DFT results

Compound; Space group; Functional; Remark; Result
Ca3LaPt2 intermetallic; Pmc21, #26; r2SCAN; -; DOS at the Fermi level 0.70 per eV per atom
In3Ga8 intermetallic; Immm, #71; r2SCAN; -; atomic volume 21.4 Å^3/atom
SrPd12B6 (strontium palladium boride); R-3m, #166; r2SCAN; -; "plasma energy 3.42 eV; root-mean-square Fermi velocity 4.25 ×10⁵ m/s; resistivity–mean free path product (ρλ) 18.4 ×10⁻¹⁶ Ω m²; lowest free-carrier plasma energy 3.41 eV; largest principal plasma frequency 3.43 eV; product of resistivity and electron mean free path along the most favourable axis 17.6 ×10⁻¹⁶ Ω m²"
MgZr2Rh2 intermetallic; P4/mbm, #127; r2SCAN; -; "closest Zr–Rh contact distance 2.71 angstrom; closest Mg–Rh contact distance 2.96 angstrom"
Nb2As (niobium arsenide); Pnma, #62; r2SCAN; -; "absorption cross section per unit volume of a small sphere in water from 400 to 700 nm 14 μm²/μm³; absorption cross section per unit volume of a small sphere in water from 700 to 1350 nm 4.6 μm²/μm³"
NaCuCd2F8 (sodium copper cadmium fluoride); Cmmm, #65; HSE06; -; theoretical VBM–CBM gap 3.26 eV
GaIrS (gallium iridium sulfide); Pmn21, #31; r2SCAN shifted to the HSE06 gap; -; "theoretical excess of the optical onset over the energy gap 0.29 eV; absorption threshold for vertical transitions at α = 10 μm⁻¹ 1.80 eV; direct absorption coefficient at 589 nm 29 per μm; ideal solar cell efficiency for a 0.5 μm thick absorber with direct absorption only 23.6 %"
LaPd4Ga2Al intermetallic; R-3m, #166; r2SCAN; -; "mean Bader charge on lanthanum atoms 1.58 e; mean Bader charge on palladium atoms -1.06 e; mean Bader charge on gallium atoms 0.37 e; mean Bader charge on aluminum atoms 1.91 e"
C28H24N2O4S4; P-1, #2; r2SCAN+rVV10; -; "E above hull 189 meV atom⁻¹; E_coh per atom 5.05 eV/atom; calculated density 1.56 g/cc"
NaZnRhF6; P-31c; r2SCAN; -; "E above hull 0.0 meV atom⁻¹; E_coh per atom 3.83 eV/atom; calculated density 4.36 g/cc"
Cu3InO6 (copper indium oxide); Cmmm, #65; r2SCAN; -; "mean Bader charge on copper atoms 1.39 e; mean Bader charge on indium atoms 1.98 e; mean Bader charge on oxygen atoms -1.03 e"
MnP2S6; C2/c, #15; r2SCAN; -; "DOS effective mass md* of the conduction band 3.5 mₑ; effective conduction band density of states (300 K) 1.7e+20 cm⁻³; separation between the lowest conduction band and the next one of the same spin 0.01 eV; hole effective mass 2.0 mₑ; mh* (DOS) 2.2 mₑ; hole effective density of states (Nv) at room temperature 8.5e+19 cm⁻³"
KCu2HfBr8; P-1; r2SCAN+U+rVV10; -; "E above hull 50 meV atom⁻¹; calculated density 4.56 g/cc; SOC-corrected formation energy -1.157 eV/atom"
BaMg3Zn2; P6/mmm; r2SCAN; -; "Ba 5d projected DOS at the Fermi level (states/eV per Ba atom) 0.97; Zn 3d projected DOS at the Fermi level (states/eV per Zn atom) 0.005"
BaLaF6 (barium lanthanum fluoride); P-1, #2; r2SCAN; -; "Ba 5p PDOS per atom integrated over occupied states 5.9; occupied Ba 5p band centre relative to the VBM -8.24 eV; La 5d PDOS per atom integrated over occupied states 0.9; occupied La 5d band centre relative to the VBM -1.87 eV; La 4f PDOS per atom integrated over occupied states 0.2; occupied La 4f band centre relative to the VBM -1.09 eV"
YbZn2 intermetallic; Imma, #74; r2SCAN; -; "electric field gradient (EFG) Vzz at zinc nuclei 3.22 ×10²¹ V/m²; quadrupole asymmetry parameter for zinc 0.53; modulus of the zinc nuclear quadrupole coupling e²Qq/h 9.50 MHz; highest zero-field quadrupole resonance frequency of the Zn nuclei 2.72 MHz"
Ti2VIr intermetallic; P42/mmc, #131; r2SCAN; -; "plasma energy 3.74 eV; root-mean-square Fermi velocity 3.24 ×10⁵ m/s; resistivity–mean free path product (ρλ) 12.0 ×10⁻¹⁶ Ω m²; lowest free-carrier plasma energy 3.20 eV; largest principal plasma frequency 3.99 eV; product of resistivity and electron mean free path along the most favourable axis 10.7 ×10⁻¹⁶ Ω m²"
Ti2BiN (titanium bismuth nitride); P63/mmc, #194; r2SCAN; -; theoretical Eg^SOC 0.00 eV
Ag2GeTe3; Cmc21, #36; r2SCAN+rVV10; -; "DOS effective mass md* of the conduction band 0.096 mₑ; effective conduction band density of states (300 K) 7.5e+17 cm⁻³; splitting between the lowest and second-lowest conduction bands 0.49 eV; hole effective mass 0.62 mₑ; mh* (DOS) 1.1 mₑ; hole effective density of states (Nv) at room temperature 2.7e+19 cm⁻³"
Pb2SO4F2; C2/c, #15; r2SCAN; -; "mean Bader atomic volume of lead 20.5 Å^3; mean Bader atomic volume of sulfur 3.5 Å^3; mean Bader atomic volume of oxygen 14.6 Å^3; mean Bader atomic volume of fluorine 13.8 Å^3"
Rb3NaCe3Se8 (rubidium sodium cerium selenide); R-3m, #166; r2SCAN+rVV10; -; "DOS effective mass md* of the conduction band 47 mₑ; effective conduction band density of states (300 K) 8e+21 cm⁻³; splitting between the lowest and second-lowest conduction bands 0.00 eV; hole effective mass 3.6 mₑ; mh* (DOS) 5.8 mₑ; hole effective density of states (Nv) at room temperature 3.5e+20 cm⁻³"
PuHfO3; Pnma; r2SCAN; -; formation energy from the elements -3.40 eV/atom
Pd7InS2 (palladium indium sulfide); I4/mmm, #139; r2SCAN; -; "absorption cross section per unit volume of a small sphere in water from 400 to 700 nm 20 μm²/μm³; absorption cross section per unit volume of a small sphere in water from 700 to 1350 nm 4.5 μm²/μm³"
CaLaSi2 (calcium lanthanum silicide); Pmc21, #26; r2SCAN; -; "Js 0.057 T; spin polarization of the density of states at the Fermi level -33 %"
Mg2Rh3Sn; Cmmm; r2SCAN; -; "mean Bader atomic volume of magnesium 5.2 Å^3; mean Bader atomic volume of rhodium 21.9 Å^3; mean Bader atomic volume of tin 15.6 Å^3"
LiBa3US6; R-3c; r2SCAN+rVV10 shifted to the HSE06 gap; -; "long-wavelength index of refraction 2.25; optical dielectric constant 5.07; RI at 589 nm 2.37; double refraction at long wavelengths 0.011; 589 nm birefringence 0.009; absorption threshold for vertical transitions at α = 1 μm⁻¹ 3.18 eV"
La3NiIn intermetallic; C2/m, #12; r2SCAN; -; DOS at the Fermi level 0.74 per eV per atom
RbAgMoO4 (rubidium silver molybdenum oxide); P21/m, #11; r2SCAN; -; "O 2p PDOS per atom integrated over occupied states 4.8; occupied O 2p band centre relative to the VBM -2.85 eV"
NbPdAu intermetallic; Pnma, #62; r2SCAN; -; "ε1 at 633 nm -3.3; imaginary part of the dielectric function at 633 nm 24"
Y2Rb2Se3S; P3m1, #156; r2SCAN+rVV10; -; "effective mass of electrons in the (001) plane 0.52 mₑ; electron effective mass along c 0.69 mₑ"
Ca2Cr2O7 (calcium chromium oxide); P-1, #2; r2SCAN+U; -; "effective mass of electrons at an angle of 5° to the crystallographic a axis 3.2 mₑ; conduction-band effective mass at 18° to the b direction 11 mₑ; me* (18° from c*) 28 mₑ"
Sc2Mn3Rh intermetallic; P63/mmc, #194; r2SCAN; metallic, and in good metals electrons carry most of the heat; "ratio of bulk to shear moduli (K/G) 1.64; compressional wave velocity 5.29 km s⁻¹; sound velocity vT (shear mode) 3.07 km s⁻¹; mean sound velocity vm 3.40 km s⁻¹; Debye temperature θD 398 K; amorphous limit of the lattice thermal conductivity 0.98 W m-1 K-1"